Calculated properties

gaseous GeF2(OH)2, name: difluorodihydroxygermane by B2GP-PLYP-D3(BJ)//ωB97X-D3(BJ) (remark: not checked against measurements) → vertical IP 13.04 eV, adiabatic ionization potential 12.05 eV, adiabatic electron affinity 0.67 eV, vertical photodetachment energy of the anion 3.04 eV
InGaZnO4 with an amorphous structure, O atom (bonded to 1 In, 1 Ga and 1 Zn; 3.02 Å from the defect) at interstitial H (charge +1; as a hydroxyl; nearest metals Ga at 2.5 Å, In at 2.6 Å, In at 2.8 Å, Zn at 2.8 Å and Ga at 2.8 Å) by LAK on r2SCAN geometries (remark: such values missed their lab check; a learned potential made the glass) → electric quadrupole coupling constant C_Q of the O-17 nucleus 4.00 MHz
amorphous In-Zn-O with In:Zn = 1:3, Zn atom (neighbours O at 1.91, 1.94 and 2.05 Å; nearest metal Zn at 2.74 Å; 3.91 Å from the defect) at interstitial H (charge +1; as a hydroxyl; nearest metals Zn at 2.3 Å, Zn at 2.4 Å, Zn at 2.5 Å, Zn at 2.6 Å and Zn at 2.7 Å) by LAK on r2SCAN geometries (remark: such values missed their lab check; a learned potential made the glass) → ⁶⁷Zn C_Q 40.3 MHz, asymmetry parameter η of the electric field gradient tensor 0.69
B2 RuSi, r²SCAN geometry by HSE06 hybrid DFT → product of bulk resistivity and electron mean free path, ρ₀λ, for constant mean free path 17.2 ×10⁻¹⁶ Ω m²
BO(a) → B(a) + O(a) dissociation step on the Mo(321) facet by optB88-vdW//rev-vdW-DF2 (remark: the same calculation in rev-vdW-DF2 missed its lab check) → activation energy from the adsorbed reactant 0.90 eV
shorted FeCAP made of (001)-oriented Pca21 Hf0.5Zr0.5O2 and Mo(110) electrodes, 8 cation planes thick, ordered alloy, bcc Mo strained to fit the film, abrupt single-domain model, polarization counted from cubic fluorite, polarized from bottom to top, with one O vacancy between cation planes 5 and 6 from the bottom, on a site that is fourfold in the bulk, one per 79 Å², neutral cell, planes counted from the interface that the polarization points away from by r2SCAN+rVV10 (remark: not checked against measurements) → mean Bader charge per cation in cation plane 1 2.45 e, mean Bader charge per cation in cation plane 2 2.67 e, mean Bader charge per cation in cation plane 3 2.67 e, mean Bader charge per cation in cation plane 4 2.67 e, mean Bader charge per cation in cation plane 5 2.54 e, mean Bader charge per cation in cation plane 6 2.59 e
Ge, tellurium substitutional, charge state +2 by r2SCAN meta-GGA → off-center displacement of Te 0.00 Å
gaseous Cr(CO)5, name: pentacarbonylchromium by ωB97M-V//ωB97X-D3(BJ) (remark: not checked against measurements; the double hybrid and the other functionals disagree) → EA_vert 1.62 eV
gas-phase ligand exchange between MoO2Br2 and SiH(CH3)3 to form MoH(O)2Br and SiBr(CH3)3 by transition-state theory with Eckart tunneling on ωB97M-V//ωB97X-D3(BJ) (remark: not checked against measurements) → high-pressure-limit log₁₀(reaction efficiency per collision) at 100 °C -16.7, high-pressure-limit log₁₀(reaction efficiency per collision) at 200 °C -14.4, high-pressure-limit log₁₀(reaction efficiency per collision) at 300 °C -12.9, high-pressure-limit log₁₀(reaction efficiency per collision) at 400 °C -11.8
GaAs (F-43m) at a substitutional Be doping level of 6.9×10²⁰ cm⁻³ (Ga-site dopant fraction x = 3.12%), periodic dopants in the neutral charge state, lattice vectors of the r2SCAN-relaxed undoped host by r2SCAN meta-GGA (remark: not checked against measurements) → calculated strain-only band gap change ΔEg on doping 0.070 eV
the gas-phase dissociative ionization e⁻ + Me-amd → CH3NCNCH3⁺ + CH3 + 2 e⁻, parent molecule: the neutral radical of the N,N'-dimethylacetamidinato ligand by B2GP-PLYP-D3(BJ)//ωB97X-D3(BJ) (remark: not checked against measurements) → thermodynamic energy threshold E_thr at 0 K 9.60 eV
zinc-blende GaAs [F-43m], vacancy of As next to a vacancy of Ga, charge -1, spin 1/2, about Cs symmetry, nucleus: As with 4 Ga at 2.45 to 2.46 Å, 6.21 Å from the atom with the most spin, mean of 2 alike by HSE06 hybrid DFT (remark: this charge is never the stable one) → CQ(⁷⁵As) 6.25 MHz, ηQ 0.63, spin density integrated over the atom's Voronoi cell 0.013 electrons, Ns↑ − Ns↓ in the atom's PAW sphere 0.002 electrons, p-projected spin magnetization within the atom's PAW sphere 0.006 electrons